Calculated properties

According to transition-state theory on optB88-vdW//r2SCAN+rVV10, the reaction Hf(NMe2)4 → HfC6H18N3* + C2H6N* (Hf(NMe2)4 = tetrakis(dimethylamido)hafnium) at a full inhibitor layer of aniline (bound by aniline → C6H6N* + ½ H2; 3.9 per nm²), less one molecule per cell, on molybdenum (110) surface with an ordered (2×1) oxygen adlayer in three-fold hollows at half-monolayer coverage (10 Pa gas pressure, 1.82 nm² cell) (remark: not checked against measurements; from a constrained structure, not a true saddle; the inhibitors move aside, over an unknown barrier; the product can fall back, so it assumes a further step that takes 1 s; the top may be a constrained point on the way into the layer; with estimated vibrations) has a log10 of the net rate per site in s⁻¹ at 150 °C, ignoring competing reactions of -20.9, a log10 of the net rate per site in s⁻¹ at 250 °C, ignoring competing reactions of -20.9 and a log10 of the net rate per site in s⁻¹ at 350 °C, ignoring competing reactions of -20.8.
According to transition-state theory on optB88-vdW//r2SCAN+rVV10, the reaction MoO2Cl2 → MoO2Cl* + Cl* at a full inhibitor layer of (dimethylamino)trimethylsilane (bound by SiMe3(NMe2) + H* → SiC3H9* + C2H7N; 2.8 per nm²) on hydroxylated wurtzite ZnO(0001), with 5.6 bridging OH per nm² (1.44 nm² cell, gas at 10 Pa) (remark: not checked against measurements; a product has no bond to the surface, and might desorb; a surface atom is drawn up, over an unknown barrier; from a constrained structure, not a true saddle; the polar slab has an unscreened field; the product can fall back, so it assumes a further step that takes 1 s; the top may be a constrained point on the way into the layer; with estimated vibrations) has a log10 of the net rate per site in s⁻¹ at 250 °C, ignoring competing reactions of -8.5, a log10 of the net rate per site in s⁻¹ at 400 °C, ignoring competing reactions of -9.7 and a log10 of the net rate per site in s⁻¹ at 550 °C, ignoring competing reactions of -10.4.
At the rev-vdW-DF2//r2SCAN+rVV10 level, the reaction Ru(cymene)(chd·H)* + H2 → RuH(cymene)(chd·H)* + H* (with that H on an atom that held the fragment, and then RuC16H24 leaves to the gas) on amorphous TiO2 with 4.1 OH·nm⁻² following the surface reaction O-H* + Ru(cymene)(chd) → O-Ru(cymene)(chd·H)* (A = 1.46 nm² per cell) (remark: not checked against measurements; one patch of a glass that a learned potential made) shows a reaction energy with the products still adsorbed, referenced to the separated reactants of 0.08 eV, an overall reaction energy, separated reactants to separated products of 1.39 eV and a gaseous product desorption energy of 1.30 eV.
At the transition-state theory on optB88-vdW//r2SCAN+rVV10 level, the reaction [CHO2]* + Mo(CO)6 → [CHO2]Mo(CO)5* + CO at a full inhibitor layer of HCOOH (bound by HCOOH → CHO2* + ½ H2; 5.6 per nm²), less one molecule per cell, on bare TiN(100) (1.78 nm² cell, gas at 10 Pa) (remark: not checked against measurements; from a constrained structure, not a true saddle; its electronic state is in doubt; with estimated vibrations) shows an Arrhenius activation energy of the reaction from the adsorbed state at 250 °C of 1.65 eV and a log10[k(250 °C)/s⁻¹] for the adsorbed precursor state reacting of -2.8.
At the transition-state theory on rev-vdW-DF2//r2SCAN+rVV10 level, the reaction AlH3(NMe3) → AlH3* + NMe3 (AlH3(NMe3) = trihydrido(trimethylamine)aluminium) at a full inhibitor layer of (dimethylamino)trimethylsilane (bound by SiMe3(NMe2) + H* → SiC3H9* + C2H7N; 0.7 per nm²) on methylated amorphous SiO2 with 2.8 × 10¹⁴ Si-CH3/cm² and 1.4 × 10¹⁴ OH/cm² (SiOCH model) (10 Pa gas pressure, 1.45 nm² cell) (remark: not checked against measurements; no saddle was found; one patch of a glass that a learned potential made; the products lie above the transition state; the slab may have a lower form; with estimated vibrations) shows a log10 of the net rate per site in s⁻¹ at 150 °C, ignoring competing reactions of -4.1, a log10 of the net rate per site in s⁻¹ at 250 °C, ignoring competing reactions of -3.1 and a log10 of the net rate per site in s⁻¹ at 350 °C, ignoring competing reactions of -2.5.
At the transition-state theory on r2SCAN+rVV10 level, the reaction C4H12NSi* + H2O → C4H13NOSi + H* at a full inhibitor layer of bis(dimethylamino)dimethylsilane (bound by SiMe2(NMe2)2 + H* → SiC4H12N* + C2H7N; 2.0 per nm²) on amorphous MoO3 with 4.1 OH/nm² (model of the native oxide on Mo) (10 Pa gas pressure, 1.46 nm² cell) (remark: this method missed its lab check on layers' densities and losses; from a constrained structure, not a true saddle; one patch of a glass that a learned potential made; with estimated vibrations) shows a log10 of the net rate per site in s⁻¹ at 150 °C, ignoring competing reactions of -3.2, a log10 of the net rate per site in s⁻¹ at 250 °C, ignoring competing reactions of -1.3, a log10 of the net rate per site in s⁻¹ at 350 °C, ignoring competing reactions of 0.0 and a log10 of the net rate per site in s⁻¹ at 450 °C, ignoring competing reactions of 0.9.
According to rev-vdW-DF2//r2SCAN+rVV10, the reaction Hf(MeCp)2Me(OMe) → C14H19HfO* + H* (by C-H scission; Hf(MeCp)2Me(OMe) = methoxo(methyl)bis(methylcyclopentadienyl)hafnium) on Ru(0001) surface with a full monolayer of hydrogen adsorbed at fcc sites (A = 1.01 nm² per cell) (remark: r2SCAN+rVV10 missed its lab check on barriers; crowded by its periodic images) has an activation barrier from the adsorbed state of 1.58 eV.
At the transition-state theory on rev-vdW-DF2//r2SCAN+rVV10 level, the reaction [C6H6N]* + MoCl5 → Cl* + [C6H6N]MoCl4* at a full inhibitor layer of aniline (bound by aniline + OH* → C6H6N* + H2O; 3.9 per nm²) on a-Ta2O5 (4.7 OH/nm²) (10 Pa gas pressure, 1.27 nm² cell) (remark: not checked against measurements; from a constrained structure, not a true saddle; its electronic state is in doubt; one patch of a glass that a learned potential made; the adsorbed precursor is ionized, so this holds only at about one per cell; the slab has a lower form; the top may be a constrained point on the way into the layer; the top of the way in, as none of the reaction's own was located; with estimated vibrations) shows a log10(r_fwd / s⁻¹) per site at 400 °C, reverse reaction neglected of -1.6.
At the transition-state theory on r2SCAN+rVV10 level, the reaction [C5H7O2]* + MoCl5 → Cl* + [C5H7O2]MoCl4* at a full inhibitor layer of acetylacetone (enol) (bound by Hacac + OH* → C5H7O2* + H2O; 3.3 per nm²) on a-HfO2 (6.7 OH/nm²) (10 Pa gas pressure, 1.19 nm² cell) (remark: not checked against measurements; an electron may have moved between the precursor and the surface; one patch of a glass that a learned potential made; the adsorbed precursor is ionized, so this holds only at about one per cell; the product can fall back, so it assumes a further step that takes 1 s; with estimated vibrations) shows a log10 of the net rate per site in s⁻¹ at 250 °C, ignoring competing reactions of -13.7, a log10 of the net rate per site in s⁻¹ at 400 °C, ignoring competing reactions of -13.8 and a log10 of the net rate per site in s⁻¹ at 550 °C, ignoring competing reactions of -13.8.
At the transition-state theory on r2SCAN+rVV10 level, the reaction [C4H9S]* + CoCp2 → C5H5* + [C4H9S]Co(C5H5) (CoCp2 = bis(cyclopentadienyl)cobalt) at a full inhibitor layer of butanethiol (bound by BuSH → C4H9S* + ½ H2; 6.1 per nm²), less one molecule per cell, on clean cobalt (0001) surface (10 Pa gas pressure, 1.47 nm² cell) (remark: not checked against measurements; a structure isn't fully relaxed; an inhibitor lifts off the surface, over an unknown barrier; from a constrained structure, not a true saddle; its electronic state is in doubt; with estimated vibrations) shows a log₁₀ of the Arrhenius prefactor for the surface reaction starting from the adsorbed state, in s⁻¹, at 250 °C of 11.2 and a log10[k(250 °C)/s⁻¹] for the adsorbed precursor state reacting of -14.3.
According to r2SCAN+rVV10, the reaction C4H9S* + H2O → BuSH + OH* at a full inhibitor layer of butanethiol (bound by BuSH + OH* → C4H9S* + H2O; 5.7 per nm²) on wurtzite-structure (B4) CoO(0001) with 5.7 bridging OH per nm², standing in for the native oxide of cobalt (A = 1.40 nm² per cell) has a r(O–Co) for the bond formed, product structure of 1.93 Å.
According to transition-state theory on optB88-vdW//r2SCAN+rVV10, the reaction O-H* + MoO2Cl2 → O-MoO2Cl* + HCl at a full inhibitor layer of butylsilane (bound by SiH3(nBu) + H* → SiC4H11* + H2; 2.7 per nm²), less one molecule per cell, on amorphous Al2O3 with 7.2 OH per nm² (1.11 nm² cell, gas at 10 Pa) (remark: not checked against measurements; one patch of a glass that a learned potential made; the separated products may be too high; the slab has a lower form; with estimated vibrations) has an Arrhenius activation energy for desorption of the gaseous product at 400 °C of 0.41 eV and a log10(k_des/s⁻¹) of the gaseous product at 400 °C of 12.9.
At the ωB97M-V//r2SCAN+rVV10 level, the reaction O-H* + MoO2(acac)2 → O-MoO(OH)(acac)2* (MoO2(acac)2 = bis(acetylacetonato)dioxomolybdenum) on hydroxylated m-ZrO2(-111) slab carrying 4.5 bridging OH per nm² (A = 1.33 nm² per cell) (remark: not checked against measurements; other bonds change too) shows a reaction energy before product desorption, relative to the separated reactants, with the surface annealed of -1.98 eV.
According to transition-state theory on rev-vdW-DF2//r2SCAN+rVV10, the reaction Al(iBu)3 → Al(iBu)2* + iBu* (Al(iBu)3 = triisobutylaluminium) at a full inhibitor layer of aniline (bound by aniline → C6H6N* + ½ H2; 2.7 per nm²), less one molecule per cell, on bare W(110) (1.48 nm² cell, gas at 10 Pa) (remark: not checked against measurements; from a constrained structure, not a true saddle; with estimated vibrations) has an Arrhenius activation energy of the reaction from the adsorbed state at 250 °C of 0.55 eV, a log10[k(250 °C)/s⁻¹] for the adsorbed precursor state reacting of 6.4, a log10 of the reverse rate constant in s⁻¹ at 250 °C of 6.1 and a log10(r_fwd / s⁻¹) per site at 250 °C, reverse reaction neglected of 4.2.
According to r2SCAN+rVV10, dimethylbis(methylcyclopentadienyl)hafnium adsorbed on a full inhibitor layer of aniline (bound by aniline → C6H6N* + ½ H2; 5.4 per nm²) on clean copper (111) surface (A = 1.48 nm² per cell) (remark: not checked against measurements) has a molecular ΔE_ads (negative for binding) of -0.52 eV.
At the transition-state theory on HSE06-D3(BJ)//r2SCAN+rVV10 level, the reaction SiCl4 → SiCl3* + Cl* (opening one of the surface's Si-Ge bonds) on Si0.5Ge0.5(100)-(2×1), with one Cl on each dimer atom (1.22 nm² cell, gas at 10 Pa) (remark: r2SCAN+rVV10 missed its lab check on sticking probabilities; one random arrangement of the alloy; the product can fall back, so it assumes a further step that takes 1 s) shows a log10 of the net rate per site in s⁻¹ at 150 °C, ignoring competing reactions of -33.2, a log10 of the net rate per site in s⁻¹ at 250 °C, ignoring competing reactions of -26.7, a log10 of the net rate per site in s⁻¹ at 350 °C, ignoring competing reactions of -23.2 and a log10 of the net rate per site in s⁻¹ at 450 °C, ignoring competing reactions of -21.7.